DFT results

Q: What does HSE06 hybrid DFT give for Co4Rh (space group I4/m)?
A: The computed energy gap is 0.00 eV.

Task: estimate the GGA-PBEsol result for Ir2Si (space group P-62m).
Answer: computed energy gap 0.00 eV

Q: What does r2SCAN meta-GGA give for ZrTiTa2Si2 (space group I4mm)?
A: The computed energy gap is 0.00 eV.

Q: What does GGA-PBEsol give for LaMnSbO6 (space group P312) ((10-10) biaxial strain, ε = -2%)?
A: The computed energy gap is 1.47 eV.